Q: What does GAM give for SeSnTe (Immm, orthorhombic) (external pressure of 4.5 GPa)?
A: The density of electronic states g(E) within roughly 0.2 eV on either side of the Fermi level is 0.278 states/eV per atom.

Task: estimate the vdW-DF-cx result for CdCu4In (F-43m, cubic).
Answer: density of electronic states g(E) within roughly 0.2 eV on either side of the Fermi level 0.401 states/eV per atom

Task: estimate the PET-OMat-S (machine-learned potential) result for BO3Rh (R-3c, rhombohedral) (remark: without LO-TO splitting).
Answer: ω_max(Γ) 1255 cm⁻¹

Q: What does r²SCAN+D4 give for AlAsIn3P3 (P3m1, trigonal)?
A: The harmonic average of the effective mass of holes over crystal directions is 0.226 m_0.

Q: What does EAM (force field) give for TaTi (P4/nmm, tetragonal) (+3% (100) biaxial strain)?
A: The volume per atom is 18.2 Å3/atom.

Task: estimate the vdW-DF2 result for PdRuSr2Zn (Imm2, orthorhombic) (remark: doubtful: it includes the strain energy of another functional's geometry).
Answer: formation energy per atom -0.46 eV/atom

Task: estimate the PBEsol result for NbRu3Ta2 (P4/mmm, tetragonal) (external pressure of 20 GPa).
Answer: volume per atom 14.5 Å3/atom

Q: What does r²SCAN-L give for Al3AsIn2Sb4 (R3m, rhombohedral)?
A: The theoretical energy band gap is 0.21 eV.